Calculated properties

| formula | space group | theory | result | measured |
|---|---|---|---|---|
| PrSm3S6 | P21/m | r2SCAN+rVV10 shifted to the HSE06 gap | refractive index along the a axis at 589 nm 2.69; n (E ∥ b, λ = 589 nm) 2.72; RI (λ = 589 nm, ⊥ ab plane) 2.73 | - |
| CaRh2TeO6 | R3, rhombohedral | r2SCAN shifted to the HSE06 gap | refractive index perpendicular to the c axis at 589 nm 3.28; refractive index at 589 nm for light polarized along c 3.01 | - |
| NaSbO2 | C2/c | r2SCAN shifted to the HSE06 gap | n (E ∥ b, λ = 589 nm) 2.00; index of refraction at 24° to the a-axis for a wavelength of 589 nm 2.17; index of refraction at 589 nm for light polarized 62° from the c-axis 2.24 | - |
| Tl2ZnBr4 | P2_1/m, monoclinic | r2SCAN+rVV10 shifted to the HSE06 gap | n (E ∥ b, λ = 589 nm) 2.11; refractive index at 589 nm for light polarized almost perpendicular to the bc plane 2.15; index of refraction at 589 nm for light polarized 6° from the c-axis 2.21 | - |
| MnPt3Se8 | R-3m | r2SCAN+rVV10 shifted to the HSE06 gap | refractive index perpendicular to the c axis at 589 nm 4.69; refractive index at 589 nm for light polarized along c 3.46 | - |
| C34H30N4S2 | P-1, triclinic | r2SCAN+rVV10 shifted to the HSE06 gap | index of refraction at 41° to the a-axis for a wavelength of 589 nm 1.61; index of refraction at 589 nm for light polarized 42° from the c-axis 2.38; refractive index n for 589 nm light polarised nearly perpendicular to (010) 3.03 | - |
| LiFeO2 | Pna2_1, orthorhombic | r2SCAN+U shifted to the HSE06 gap | refractive index along the a axis at 589 nm 2.01; n (E ∥ b, λ = 589 nm) 1.94; refractive index at 589 nm for light polarized along c 1.98 | LiFeO2 (cubic, Fm-3m): refractive index 2.4 (single crystal, at 671 nm); LiFeO2 (phase not stated): refractive index 2.14 (at 589 nm) |
| Ca2In2O5 | Ima2, orthorhombic | r2SCAN shifted to the HSE06 gap | refractive index along the a axis at 589 nm 1.98; n (E ∥ b, λ = 589 nm) 1.97; refractive index at 589 nm for light polarized along c 1.97 | - |
| Rb3K2NpO6 | C2/m | r2SCAN shifted to the HSE06 gap+SOC | refractive index along the a axis at 589 nm 1.83; n (E ∥ b, λ = 589 nm) 1.83; RI (λ = 589 nm, ⊥ ab plane) 1.85 | - |
| ScCrN2 | R-3m, rhombohedral | r2SCAN shifted to the HSE06 gap | refractive index perpendicular to the c axis at 589 nm 3.55; refractive index at 589 nm for light polarized along c 3.47 | - |
| Cs2NaZrOF5 | I4mm, tetragonal | r2SCAN shifted to the HSE06 gap | refractive index perpendicular to the c axis at 589 nm 1.56; refractive index at 589 nm for light polarized along c 1.64 | - |
| Ag2GeO3 | Cmc2_1, orthorhombic | r2SCAN shifted to the HSE06 gap | refractive index along the a axis at 589 nm 2.42; n (E ∥ b, λ = 589 nm) 2.30; refractive index at 589 nm for light polarized along c 2.26 | - |
| SrPt2S4 | P21/m | r2SCAN shifted to the HSE06 gap | principal refractive index at 589 nm (axis nearly normal to the ab plane) 3.03; n (E ∥ b, λ = 589 nm) 3.20; index of refraction at 7° to the a-axis for a wavelength of 589 nm 3.42 | - |
| CePuO4 | R-3m, rhombohedral | r2SCAN shifted to the HSE06 gap | refractive index perpendicular to the c axis at 589 nm 2.54; refractive index at 589 nm for light polarized along c 2.58 | - |
| BaIn2ThTe4 | P2/m, monoclinic | r2SCAN shifted to the HSE06 gap+SOC | refractive index at 589 nm for light polarized almost perpendicular to the bc plane 3.70; n (E ∥ b, λ = 589 nm) 3.82; index of refraction at 589 nm for light polarized 3° from the c-axis 4.00 | - |
| TeSeO4 | Cc | r2SCAN shifted to the HSE06 gap | refractive index at 589 nm for light polarized along c 1.97; n (E ∥ b, λ = 589 nm) 2.13; index of refraction for 589 nm light polarized perpendicular to the bc-plane 2.30 | - |
| Tb2TeSe2 | Immm, orthorhombic | r2SCAN+rVV10 shifted to the HSE06 gap | refractive index along the a axis at 589 nm 3.12; n (E ∥ b, λ = 589 nm) 2.78; refractive index at 589 nm for light polarized along c 2.97 | - |
| NaErCl4 | P2/c, monoclinic | r2SCAN+rVV10 shifted to the HSE06 gap | index of refraction at 38° to the a-axis for a wavelength of 589 nm 1.71; n (E ∥ b, λ = 589 nm) 1.73; index of refraction at 589 nm for light polarized 39° from the c-axis 1.74 | - |
| CuWO3F2 | P2_1/m, monoclinic | r2SCAN shifted to the HSE06 gap | index of refraction at 589 nm for light polarized 35° from the c-axis 1.87; index of refraction at 19° to the a-axis for a wavelength of 589 nm 1.92; n (E ∥ b, λ = 589 nm) 1.96 | - |
| C14H12Br2N8O4Pd | P-1, triclinic | r2SCAN+rVV10 shifted to the HSE06 gap | index of refraction at 589 nm for light polarized 47° from the c-axis 1.71; index of refraction at 43° to the a-axis for a wavelength of 589 nm 2.03; index of refraction at 589 nm for light polarized 46° from the c-axis 2.05 | - |
| Ca2VF8 | C2/m, monoclinic | r2SCAN+U shifted to the HSE06 gap | n (E ∥ b, λ = 589 nm) 1.51; index of refraction at 589 nm for light polarized 47° from the c-axis 1.54; index of refraction at 27° to the a-axis for a wavelength of 589 nm 1.61 | - |
| Ca4CoO6 | R-3c | r2SCAN+U shifted to the HSE06 gap | refractive index perpendicular to the c axis at 589 nm 2.25; refractive index at 589 nm for light polarized along c 2.27 | - |
| Ra3CoTa2O9 | P-3m1, trigonal | r2SCAN+U shifted to the HSE06 gap | refractive index perpendicular to the c axis at 589 nm 2.14; refractive index at 589 nm for light polarized along c 2.12 | - |
| CsTl3(SeO3)2 | P-3, trigonal | r2SCAN shifted to the HSE06 gap+SOC | refractive index perpendicular to the c axis at 589 nm 2.12; refractive index at 589 nm for light polarized along c 2.06 | - |
| BaY2Te4 | Pnma, orthorhombic | r2SCAN+rVV10 shifted to the HSE06 gap | refractive index along the a axis at 589 nm 3.08; n (E ∥ b, λ = 589 nm) 3.21; refractive index at 589 nm for light polarized along c 3.16 | - |
| BaMnO2I | Cmcm, orthorhombic | r2SCAN+U+rVV10 shifted to the HSE06 gap | refractive index along the a axis at 589 nm 2.02; n (E ∥ b, λ = 589 nm) 1.93; refractive index at 589 nm for light polarized along c 2.08 | - |
| K7NbP4 | Pmn2_1, orthorhombic | r2SCAN+rVV10 shifted to the HSE06 gap | refractive index along the a axis at 589 nm 3.20; n (E ∥ b, λ = 589 nm) 3.10; refractive index at 589 nm for light polarized along c 3.14 | - |
| K2Nb3O5Cl7 | C2/c, monoclinic | r2SCAN shifted to the HSE06 gap | refractive index at 589 nm for light polarized along c 1.99; n (E ∥ b, λ = 589 nm) 2.00; index of refraction for 589 nm light polarized perpendicular to the bc-plane 2.08 | - |
| BaPd(PO4)2 | C2/m, monoclinic | r2SCAN shifted to the HSE06 gap | index of refraction at 34° to the a-axis for a wavelength of 589 nm 2.01; n (E ∥ b, λ = 589 nm) 2.13; index of refraction at 589 nm for light polarized 29° from the c-axis 2.15 | - |
| PrZn2PN4 | I-42m, tetragonal | r2SCAN shifted to the HSE06 gap | refractive index perpendicular to the c axis at 589 nm 2.53; refractive index at 589 nm for light polarized along c 2.42 | - |
| Cs2Ni3S4 | Fmmm | r2SCAN shifted to the HSE06 gap | refractive index along the a axis at 589 nm 2.61; n (E ∥ b, λ = 589 nm) 2.59; refractive index at 589 nm for light polarized along c 2.39 | - |
| Y2MnO4(AsO4) | I-4m2 | r2SCAN+U shifted to the HSE06 gap | refractive index perpendicular to the c axis at 589 nm 1.93; refractive index at 589 nm for light polarized along c 2.10 | - |